Computed values

DFT (r2SCAN) predicts that ZrMn4P2 [P42/mnm] has a product of resistivity and electron mean free path along the least favourable axis of 28.9 ×10⁻¹⁶ Ω m².
DFT (r2SCAN) predicts that Fe3Co5 [Amm2] has a product of resistivity and electron mean free path along the least favourable axis of 8.48 ×10⁻¹⁶ Ω m² and a current spin polarization of 69 %.
DFT (r2SCAN) gives MnP-type FeP [Pnma] a product of resistivity and electron mean free path along the least favourable axis of 146 ×10⁻¹⁶ Ω m².
DFT (r2SCAN) gives ErPdIn [P-62m] a product of resistivity and electron mean free path along the least favourable axis of 25.1 ×10⁻¹⁶ Ω m².
DFT (r2SCAN) gives MnPt2Al8 [Immm] a product of resistivity and electron mean free path along the least favourable axis of 29.0 ×10⁻¹⁶ Ω m².
DFT (r2SCAN) gives Ti4IrAg [P4/mmm] a product of resistivity and electron mean free path along the least favourable axis of 27.6 ×10⁻¹⁶ Ω m².
r2SCAN+rVV10 predicts that CoV2Te6 [C2/m] has a product of resistivity and electron mean free path along the least favourable axis of 88.8 ×10⁻¹⁶ Ω m².
DFT (r2SCAN) predicts that La3Ag2Ga7 [R-3m] has a product of resistivity and electron mean free path along the least favourable axis of 30.4 ×10⁻¹⁶ Ω m².